We ran r2SCAN+rVV10 on the reaction Si2H6 → SiH3* + SiH3* on bare (100)-oriented Ge surface reconstructed into a p(2×2) pattern of tilted dimers (cell footprint 1.28 nm²) (remark: an unconfirmed saddle) and found that its lower bound on the imaginary frequency of the transition state is 169 cm⁻¹.